DFT results

RuFeV2Ta4 (space group P4/mmm)
functional: SevenNet-0 (machine-learned potential)
volume: 15.5 Å³/atom

SnNiLuLi (space group F-43m)
functional: PET-OMat-S (machine-learned potential)
volume: 16.8 Å³/atom

MoNb3N4 (space group P-6m2), under biaxial strain of +1% in the (0001) plane
functional: DFT (PBEsol)
density of states within about 0.2 eV of the Fermi level: 0.290 states/eV per atom
energy relative to the unstrained cell: 4.220 meV/atom
mean in-plane stress, positive in tension: 7.039 GPa

CrFe5Al2 (space group I4/mmm)
functional: WC
net moment: 0.50 μB/atom